DFT results

Within ωB97X-D3(BJ), the gas-phase reaction Pt(CH₂CHCH₂)₂ + HCl → Pt(CH₂CHCH₂)Cl + CH₃CHCH₂ is found to have an activation entropy at 298 K and 1 bar (from separated reactants, singlet path) of -130.2 J/(mol K) and a zero-point contribution to the activation enthalpy (from separated reactants, singlet path) of 1.4 kJ/mol.

Within scalar-relativistic r²SCAN, the isolated neutral Cr–Ni diatomic system (lowest electronic state found, spin-unrestricted) is found to have a net number of unpaired spins (1.2 Å apart) of 4, a net number of unpaired spins (1.3 Å apart) of 4, a net number of unpaired spins (1.4 Å apart) of 4, a net number of unpaired spins (1.5 Å apart) of 4 and a net number of unpaired spins (1.6 Å apart) of 4.

wurtzite-structure Al₀.₇₅Sc₀.₂₅N with 8.33% of its cation sites occupied by Y ((0001) film at -1% biaxial strain, one quasi-random Al32Sc12Y4N48 cell) was studied in r²SCAN+rVV10, where its mean Born effective charge of N (perpendicular to c) equals -2.77 e and its mean Born effective charge of N (along c) equals -2.91 e.

Within DFT (r2SCAN), H at the (11-22)[1-100] symmetric tilt grain boundary in hcp Ru (most stable interstitial site, one solute atom per 0.95 nm²) (remark: this method missed its lab check) is found to have a segregation energy from an interstitial site in bulk Ru (negative if bound) of -0.10 eV.

One impact of a neutral 50 eV Ar atom on (100)-oriented Si slab with a 2×1 reconstruction and every dimer atom singly terminated by F (incident along the normal, on a line that passes 1.31 Å from Si 2.5 Å below the top and 0.63 Å from Si 3.9 Å below the top, slab at 0 K, depths below the host's highest atom, negative above it) was studied in r²SCAN molecular dynamics (remark: one trajectory, not a mean), where its gain in potential energy (at 26.2 fs) equals 2.10 eV, its gain in potential energy (at 30.5 fs) equals 4.73 eV, its gain in potential energy (at 48 fs) equals 23.49 eV, its gain in potential energy (at 56 fs) equals 15.84 eV, its gain in potential energy (at 221 fs) equals 19.73 eV and its gain in potential energy (at 326 fs) equals 15.48 eV.

Co at the Cu/β-Si₃N₄ coincidence phase boundary, (111) plane of Cu against (0001) plane of β-Si₃N₄ (one solute atom per 0.50 nm², matched at 9:1 surface cells, rotated by 0°, Si3N4 strained by -0.3% and -0.3%) was studied in DFT-PBEsol (remark: the same calculation in r2SCAN missed its lab check; an idealized interface, with no sites tried inside the Si3N4; the conductor would break within itself first; the fracture surfaces are metastable), where its Rice-Wang change in the work of separation per solute atom (negative if embrittling) (solute on the Cu fracture surface) equals 0.47 eV.

benzaldehyde adsorbed on amorphous SiO2 with 4.1 OH per nm² (coverage 0.69 per nm², intact) was studied in ωB97M-V//r²SCAN+rVV10 (remark: the same calculation in r2SCAN+rVV10 missed its lab check; one small patch, and a learned potential made the glass; the surface is metastable, as it has a lower form; at best metastable, as a reacted form is lower in r2SCAN+rVV10), where its adsorption energy (negative if bound) equals -1.32 eV.

As on Hf's site in monoclinic HfO2 (P21/c) (charge -1, no free-carrier scattering, 1e20 defects/cm³, 300 K, relaxation-time approximation) was studied in HSE06 (partly with r²SCAN force constants) + T-matrix and Boltzmann transport (remark: the same calculation in r2SCAN missed its lab check on dopants that give free carriers; the defect's scattering is probably a little low; the host's anharmonic force constants fit less well than usual), where its phonon frequency (below which 50% of the heat is carried) equals 2.2 THz and its phonon mean free path (below which 50% of the heat is carried) equals 41 nm.

the gas-phase dissociation SeCl(NHMe)⁻ (in loosely held pieces) → SeCl + NHMe⁻ was studied in ωB97M-V//ωB97X-D3(BJ) (remark: not checked against measurements), where its dissociation energy at 0 K equals 3.91 eV.

Within DFT (r2SCAN), the S atom occupying an interfacial Si site in the CoSi₂(111)/3C-SiC(111) coincidence structure (both slabs Si-terminated) (one solute atom per 1.10 nm², matched at 9:13 surface cells, rotated by 13.9°, SiC strained by 1.5% and 1.5%) (remark: this method missed its lab check; an idealized interface, with no sites tried inside the SiC; includes a transfer of charge that parted faces wouldn't have) is found to have a Rice-Wang change in the work of separation per solute atom (negative if embrittling) (solute on the SiC fracture surface) of -0.49 eV and a change in the work of separation per area (solute on the SiC fracture surface) of -0.07 J/m².

Within HSE06+rVV10 on r²SCAN+rVV10 geometries, single Zn atom on unsupported graphene with a six-carbon hole (one ring) functionalized with F, one per rim atom on all 6 rim atoms (remark: not checked against measurements; a trap on the path costs more to leave) is found to have a barrier to pass through the sheet from where it lands of 3.42 eV.

Within RPBE, Ca₂MgPd₂ (Immm, No. 71) (remark: not checked against measurements) is found to have a ballistic conductance per area (across the (111) plane) of 0.528 ×10¹⁵ S/m² and a ballistic conductance per area (mean over all planes) of 0.502 ×10¹⁵ S/m².

Within r²SCAN+rVV10, I-adsorbed Cu(100) (θ = 3.9 I/nm², initially adsorbate-free surface) (1.01 nm² cell) is found to have a mean Bader charge before the modification (surface Cu bonded to 1 I of the added atoms) of -0.02 e, a mean Bader charge after the modification (surface Cu bonded to 1 I of the added atoms) of 0.07 e, a mean length of the intact back bonds to Cu before the modification (surface Cu bonded to 1 I of the added atoms) of 2.499 Å and a mean length of the intact back bonds to Cu after the modification (surface Cu bonded to 1 I of the added atoms) of 2.510 Å.

Within B2GP-PLYP-D3(BJ)//ωB97X-D3(BJ), gaseous SiMe(OH) (name: hydroxo(methyl)silicon) (remark: not checked against measurements) is found to have a vertical ionization energy of 8.46 eV and an adiabatic ionization energy of 8.06 eV.

the gas-phase reaction SiMe3(NMe2) → SiMe2(NMe2) + Me was studied in PBE0-D3(BJ), where its Si-C distance to the leaving ligand in the reactant equals 1.878 Å, its total Wiberg-Mayer bond order to the leaving ligand equals 0.84, its relaxed force constant of the bond that breaks equals 275 N/m, its Bader charge on the leaving ligand in the reactant equals -0.72 e and its electronic dissociation energy to unrelaxed fragments equals 415 kJ/mol.

A Ge-on-Te substitution in 2H-MoTe₂ was studied in r²SCAN+rVV10 with HSE06 band edges (remark: a lower state may be missing), where its zero phonon line (hole capture at charge -1) equals 0.88 eV, its relaxation energy (hole capture at charge -1) equals 0.30 eV, its mean phonon energy (hole capture at charge -1) equals 16 meV, its lower bound on the Huang Rhys factor (hole capture at charge -1) equals 18.9, its classical barrier to nonradiative capture (hole capture at charge -1) equals 0.29 eV and its emission width at 300 K (hole capture at charge -1) equals 0.30 eV.

the reaction CH₃C(O)OOH + SiF(GeH₃)₃ → CH₃COOH + SiF(GeH₃)₂(OGeH₃) in aqueous solution (undissociated molecules at 1 mol/L in pure water, no explicit solvent) was studied in ωB97M-V/C-PCM//B3LYP-D4 (remark: checked against only a few measurements), where its Gibbs energy of reaction at 25 °C equals -448.0 kJ/mol.

a V_N defect in the vicinity of the interface between hBN and the WSe₂ monolayer (1.9 Å into the h-BN from interface 1, total charge +2, reaction: H in the N vacancy → the vacancy + H on a nearby anion) was studied in HSE06+D3(BJ) (remark: one path at one site in one model; not checked against measurements), where its forward barrier equals 1.68 eV, its reverse barrier equals 1.52 eV and its reaction energy (final less initial state) equals 0.16 eV.

Within hybrid DFT (HSE06), N on Ge's site in diamond-cubic Ge (Fd-3m) (net spin 1 μB at charge 0 and 0 μB at charge -1, in a metastable form at charge 0) (remark: such energies were too low in their lab check) is found to have a vertical emission energy if radiative (electron capture at charge 0) of 0.16 eV and a vertical photoionization energy (hole release from charge 0) of 0.63 eV.

Within r²SCAN-D4//ωB97X-D3(BJ), the gas-phase dissociative electron attachment e⁻ + SnMeF3 → SnF3⁻ + CH3 (remark: not checked against measurements) is found to have a thermochemical threshold energy at 0 K of -1.22 eV.

Within rev-vdW-DF2, the elementary step NH* → H* + N* on F/Rh(111) (F precoverage 13.9 nm⁻²) (1.01 nm² cell) (remark: not checked against measurements; an adsorbed atom has sunk below the surface) is found to have a reaction energy (each species adsorbed separately) of 1.22 eV.

Within HSE06 on r²SCAN geometries, a Ga atom (with a share of the trapped electrons; neighbours O at 1.84, 1.90 and 1.99 Å; nearest metal In at 2.82 Å; 1.6 Å from the defect) at an O vacancy holding one H (charge -1; as H on metal; the missing O was bonded to 4 In; nearest metals Ga at 1.6 Å, In at 2.2 Å, In at 2.3 Å, In at 2.6 Å and In at 3.7 Å) in amorphous indium gallium oxide with an atomic In:Ga ratio of 3:1 (remark: such values missed their lab check; a learned potential made the glass; it may ionize in a larger cell; metals trap two of the electrons, and in HSE06 such forms are almost never as stable as charge +1; the sign means little, as η is near 1) is found to have a quadrupole coupling C_Q of ⁷¹Ga of 25.7 MHz and a field-gradient asymmetry η of 0.91.

Within CCSD(T)//ωB97X-D3(BJ), gaseous WO2F2 (name: difluorodioxotungsten) (remark: not checked against measurements) is found to have a vertical ionization energy of 12.33 eV, an adiabatic ionization energy of 12.01 eV, a vertical electron affinity of 0.39 eV, an adiabatic electron affinity of 1.67 eV and an anion vertical detachment energy of 2.64 eV.

Within r²SCAN-D4//ωB97X-D3(BJ), the gas-phase dissociation GaF(NH2) → GaF + NH2 (remark: not checked against measurements) is found to have a bond dissociation energy at 0 K of 1.26 eV.